First-principles data

Task: estimate the RPBE//rev-vdW-DF2 result for the reaction Ir(hfac)(CO)2* → Ir(CF3C(O)CC(CF3)O)(CO)2* + H* on Ir(111) precovered with 7.4 Si per nm² (1.61 nm² cell, hfac: hexafluoroacetylacetonate) (remark: the surface itself rearranges).
Answer: activation energy from the adsorbed reactant 1.87 eV, energy of the activated complex relative to the reactant in the gas phase 0.62 eV and TS energy shift, covered minus clean surface, gas-referenced -0.32 eV

Task: estimate the RPBE//rev-vdW-DF2 result for the gas-to-solid reaction forming one MoSi$_{2}$(s) from Mo(C$_{6}$H$_{6}$)$_{2}$(g) and 2 SiH$_{3}$CH$_{3}$(g), with 7 C$_{2}$H$_{2}$(g) and 5 H$_{2}$(g) as by-products (remark: this method missed its lab check, putting depositions too far uphill).
Answer: electronic contribution to the reaction energy 13.88 eV, thermodynamic driving force as ΔG of reaction at 200 °C, each gas at 1 bar 6.49 eV, thermodynamic driving force as ΔG of reaction at 300 °C, each gas at 1 bar 5.17 eV and thermodynamic driving force as ΔG of reaction at 400 °C, each gas at 1 bar 3.83 eV

Task: estimate the PBEsol on HSE06 geometries result for the Mg-Ge pair ($\mathrm{Mg_{Zr}}$–$\mathrm{Ge_{Zr}}$) in monoclinic zirconium(IV) oxide (charge -1, spin 1/2, about C1 symmetry, nucleus: Zr with 7 O at 2.05 to 2.31 Å, 3.64 Å from the atom with the most spin) (remark: this charge is never the stable one; the isotropic part lacks core polarization).
Answer: ⁹¹Zr anisotropic hyperfine coupling constant b (A∥ = a + 2b) -1.14 MHz

Q: What does RPBE//rev-vdW-DF2 give for the reaction AlH(CH3)2* → Al(CH3)2* + H* on Al-terminated γ-TiAl(110) precovered with 4.4 N(CH3)2 per nm² (1.37 nm² cell) (remark: the layer rearranges into a higher form than its reference, and a lower one may exist; an adsorbed state may be short-lived; the reactant is unbound in this method, so this means little)?
A: The activation energy from the adsorbed reactant is 0.02 eV.